optB88-vdW predicts that TiTaCu2Ge4 [P4mm] (remark: doubtful: it includes the strain energy of another functional's geometry) has an energy of formation of -0.15 eV/atom.
HSE06 predicts that Hg3ZnS3Se [P3m1] (on the lattice of Cd3ZnS3Se) has a calculated band gap of 0.54 eV.
PBEsol gives Hg2SeTe2Zn [I-4m2] a shear modulus (Hill average) of 16.49 GPa, a Young's modulus (Hill average) of 44.33 GPa, an elastic constant C11 of 74.16 GPa, an elastic constant C12 of 27.32 GPa, an elastic constant C13 of 40.71 GPa and an elastic constant C33 of 60.61 GPa.
optB88-vdW gives PdPt7Ge2 [Cm] an energy of formation of -0.14 eV/atom.
LDA predicts that AgK2O4Sb [I-4] (-1% (001) biaxial strain) has a volume of 17.0 Å³/atom.
BEEF-vdW gives Pb2SnSSe2 [P-3m1] (remark: doubtful) a mean electron mass of 0.14 m_e.
PBEsol gives Mg5S2Se3 [Imm2] a transverse speed of sound in a polycrystal of 2.385 km/s and an elastic Debye temperature of 274.5 K.
PBEsol gives Ba2Ga2O5 [Imma] a volume of 14.2 Å³/atom.
r2SCAN+SOC gives HfPbZr [P4/nmm] a density of states within about 0.2 eV of the Fermi level of 0.685 states/eV per atom.
PET-OMat-S+D3(BJ) (machine-learned potential) gives AgCl3Na2 [Immm] an energy of formation of -1.58 eV/atom.
r²SCAN gives AsIn2Sb [R-3m] (remark: without LO-TO splitting) a top optical phonon of 126 cm-1.
r²SCAN predicts that NbSi6W2 [C222] has a density of 8.475 g/cm³, a mean distance to the nearest neighbour of 2.546 Å, a lattice constant a of 4.681 Å, a lattice constant b of 8.050 Å, a lattice constant c of 6.542 Å and a mean distance from the W site to its 10 nearest neighbours of 2.644 Å.
HSE06 gives Ca8GeP2Sn [I4/mmm] (at 1 GPa) a volume of 29.2 Å³/atom.
LDA gives LiTi3 [P4/mmm] a density of states within about 0.2 eV of the Fermi level of 1.243 states/eV per atom and a mean Fermi velocity of 1.692 10⁵ m/s.
MACE-MPA-0 (machine-learned potential) gives CaAl2Te4 [P4/nbm] an energy of formation of -0.82 eV/atom.
PET-OMAD-S (machine-learned potential) predicts that BaLi2P2 [I4/mmm] has a volume of 19.3 Å³/atom.